gallium nitride GaN (No. 186), ordered alloy formed by replacing 1 out of every 8 Ga atoms with Ge, wurtzite, charge-neutral Ga7GeN8 supercell, space group P3m1, uniaxial tension along [0001], other stress components relaxed by r²SCAN (remark: run without spin, though a magnetic state lies lower at the highest stress) => d_min(Ge–N) at peak stress (neighbor pairs of the unstrained lattice) 1.93 Å, maximum Ge–N bond length at peak stress (bonds as defined in the unstrained crystal) 2.55 Å, d_min(Ga–N) at peak stress (neighbor pairs of the unstrained lattice) 1.9 Å, maximum Ga–N bond length at peak stress (bonds as defined in the unstrained crystal) 2.31 Å